Task: estimate the DFT (r2SCAN) result for TaGa2 in I4_1/amd, #141.
Answer: Ta 5d projected DOS at the Fermi level (states/eV per Ta atom) 0.47, Ga 4s projected DOS at the Fermi level (states/eV per Ga atom) 0.026 and Ga 4p projected DOS at the Fermi level (states/eV per Ga atom) 0.10

Task: estimate the DFT (r2SCAN) result for Zr4PSe5 in C2/m, #12.
Answer: Zr 4d projected DOS at the Fermi level (states/eV per Zr atom) 0.67, P 3p projected DOS at the Fermi level (states/eV per P atom) 0.037 and Se 4p projected DOS at the Fermi level (states/eV per Se atom) 0.15

Task: estimate the DFT (r2SCAN) result for Ca2IrPd3Sn4 in P-4m2, #115.
Answer: Ca 3d projected DOS at the Fermi level (states/eV per Ca atom) 0.31, Ir 5d projected DOS at the Fermi level (states/eV per Ir atom) 0.70, Pd 4d projected DOS at the Fermi level (states/eV per Pd atom) 0.23, Sn 5s projected DOS at the Fermi level (states/eV per Sn atom) 0.046 and Sn 5p projected DOS at the Fermi level (states/eV per Sn atom) 0.40

Q: What does DFT (r2SCAN) give for CoNiRhIr in R3m, #160?
A: The Co 3d projected DOS at the Fermi level (states/eV per Co atom) is 0.67, the Ni 3d projected DOS at the Fermi level (states/eV per Ni atom) is 0.82, the Rh 4d projected DOS at the Fermi level (states/eV per Rh atom) is 0.95 and the Ir 5d projected DOS at the Fermi level (states/eV per Ir atom) is 0.68.

Q: What does DFT (r2SCAN) give for Y2RhIrGa4 in Amm2, #38?
A: The Y 4d projected DOS at the Fermi level (states/eV per Y atom) is 0.80, the Rh 4d projected DOS at the Fermi level (states/eV per Rh atom) is 0.54, the Ir 5d projected DOS at the Fermi level (states/eV per Ir atom) is 0.57, the Ga 4s projected DOS at the Fermi level (states/eV per Ga atom) is 0.046 and the Ga 4p projected DOS at the Fermi level (states/eV per Ga atom) is 0.45.

Q: What does DFT (r2SCAN) give for Pd14CuAg in Amm2, #38?
A: The Pd 4d projected DOS at the Fermi level (states/eV per Pd atom) is 1.10, the Cu 3d projected DOS at the Fermi level (states/eV per Cu atom) is 0.28 and the Ag 4d projected DOS at the Fermi level (states/eV per Ag atom) is 0.12.

Task: estimate the DFT (r2SCAN) result for MgTiRuIr in F-43m, #216.
Answer: Ti 3d projected DOS at the Fermi level (states/eV per Ti atom) 0.75, Ru 4d projected DOS at the Fermi level (states/eV per Ru atom) 0.70 and Ir 5d projected DOS at the Fermi level (states/eV per Ir atom) 0.40

Q: What does DFT (r2SCAN) give for YNi2Sb2 in P4/nmm, #129?
A: The Y 4d projected DOS at the Fermi level (states/eV per Y atom) is 0.44, the Ni 3d projected DOS at the Fermi level (states/eV per Ni atom) is 0.43, the Sb 5s projected DOS at the Fermi level (states/eV per Sb atom) is 0.030 and the Sb 5p projected DOS at the Fermi level (states/eV per Sb atom) is 0.24.

Task: estimate the DFT (r2SCAN) result for Mn4AsP3 in Pmm2, #25.
Answer: Mn 3d projected DOS at the Fermi level (states/eV per Mn atom) 0.54, As 4s projected DOS at the Fermi level (states/eV per As atom) 0.036, As 4p projected DOS at the Fermi level (states/eV per As atom) 0.29 and P 3p projected DOS at the Fermi level (states/eV per P atom) 0.20

Q: What does DFT (r2SCAN) give for La2Co3Al9 in C2/c, #15?
A: The La 5d projected DOS at the Fermi level (states/eV per La atom) is 0.70, the La 4f projected DOS at the Fermi level (states/eV per La atom) is 0.069, the Co 3d projected DOS at the Fermi level (states/eV per Co atom) is 0.87 and the Al 3p projected DOS at the Fermi level (states/eV per Al atom) is 0.26.

Task: estimate the DFT (r2SCAN) result for Mg2In3Bi in P-1, #2.
Answer: In 5s projected DOS at the Fermi level (states/eV per In atom) 0.10, In 5p projected DOS at the Fermi level (states/eV per In atom) 0.38, Bi 6s projected DOS at the Fermi level (states/eV per Bi atom) 0.021 and Bi 6p projected DOS at the Fermi level (states/eV per Bi atom) 0.36

Q: What does DFT (r2SCAN) give for TaRhIr2 in P4/mmm, #123?
A: The Ta 5d projected DOS at the Fermi level (states/eV per Ta atom) is 0.13, the Rh 4d projected DOS at the Fermi level (states/eV per Rh atom) is 0.33 and the Ir 5d projected DOS at the Fermi level (states/eV per Ir atom) is 0.38.